formula	symmetry	system	method	remark	result
ε-HfH2	I4/mmm	-	DFT (r2SCAN)	doubtful	⟨vF⟩ 5.390 10⁵ m/s
GaAlAsSb	R3m	(11-20) surface, 6.2 Å film	DFT (LDA)	-	specific surface energy 0.76 J m-2
B20 CoGe	P213	(001) surface, 13.9 Å film	PET-OMAD-S (machine-learned potential)	-	specific surface energy 1.49 J m-2
ε-Ag3Sn	Pmmn	In substituting for Sn, 25% In	RPBE	-	DOS near EF (about ±0.4 eV) 0.271 states/eV per atom